First-principles data

Hf2CSi [R-3m, #166], -1% biaxial strain parallel to (0001) by SevenNet-0 (machine-learned potential) → strain energy E_s 2.209 meV per atom, mean in-plane stress (negative in compression) -2.257 GPa
CoNi3Ge2Si2 [Pm, #6], -3% [010] uniaxial strain by PET-OMat-S (machine-learned potential) → atomic volume 12.7 Å³/atom
Zn4InScO7 [P63/mmc, #194], +3% biaxial strain parallel to (0001) by r²SCAN → out-of-plane strain normal to (0001) -2.424 %
HfS2, two-dimensional structure, with the lattice vectors of PtS2 by PET-OMAD-S (machine-learned potential) → minimum optical phonon frequency ω_min at the Γ point (imaginary modes negative) 141.2 1/cm